Calculated properties

## antiparallel-stacked bilayer ZrSe2 (AbC CbA), out-of-plane pressure of 4 GPa, stacking labeled bottom to top, anions in uppercase
r²SCAN+rVV10 results
remark: not checked against measurements
ΔE (ΔH) relative to AbC AcB stacking: 215.36 meV per unit cell
vdW gap d_vdW (atomic plane to atomic plane): 3.243 Å

## antiparallel bilayer of SnS2 with its upper layer shifted 5/12 of the cell's long diagonal from AbC CbA stacking, under a vertical pressure of 4 GPa, sites lettered from the bottom, anions in capitals, AbC AcB is at 1/3
r²SCAN+rVV10 results
remark: not checked against measurements
ΔE (ΔH) relative to AbC AcB stacking: 28.52 meV per unit cell
vdW gap d_vdW (atomic plane to atomic plane): 2.685 Å
potential step (top vacuum minus bottom vacuum): 29.7 mV

## antiparallel-stacked bilayer PtSe2 (AbC CbA), out-of-plane pressure of 2 GPa, stacking labeled bottom to top, anions in uppercase
rev-vdW-DF2 results
remark: not checked against measurements; sensitive to the choice of valence shells
ΔE (ΔH) relative to AbC AcB stacking: 259.96 meV per unit cell
vdW gap d_vdW (atomic plane to atomic plane): 3.450 Å

## antiparallel-stacked bilayer HfSe2 (AbC CbA), out-of-plane pressure of 8 GPa, stacking labeled bottom to top, anions in uppercase
optB86b-vdW results
remark: not checked against measurements; sensitive to the choice of valence shells
ΔE (ΔH) relative to AbC AcB stacking: 349.04 meV per unit cell
vdW gap d_vdW (atomic plane to atomic plane): 3.043 Å